With ωB97X-D3(BJ), we obtain for the gas-phase ligand exchange W((CH3)3CN)2(N(CH3)2)2 + BH3 → WH((CH3)3CN)2(N(CH3)2) + BH2N(CH3)2 a newly formed W–H bond distance in product 1 of 1.73 Å, a MBO(W–H) for the new bond in the first product of 0.99, a charge on W in the first product from Hirshfeld population analysis of 0.55 e, a B-N distance (new bond, second product) of 1.39 Å, a Mayer bond index for the B-N bond formed in the second product of 1.45 and a charge on the boron centre in the second product by Hirshfeld partitioning of 0.10 e.